First-principles data

Crystal & Space group & System & Theory & Result \\
\hline
SrTlB2O6 & R-3, rhombohedral & - & r²SCAN-L & computed band gap 0.00 eV \\
LaAgAuGa2 & P4/nmm, tetragonal & - & HSEsol & volume 20.5 Å³ per atom \\
FeSi & Pm-3m & +0.5% biaxial strain in the (111) plane & DFT-PBEsol & strain energy Es 0.604 meV per atom; average in-plane stress (tensile positive) 1.945 GPa \\
NaO2Cl & C2/c, monoclinic & - & AM05 & hole effective mass (harmonic mean over directions) 4.139 m_e \\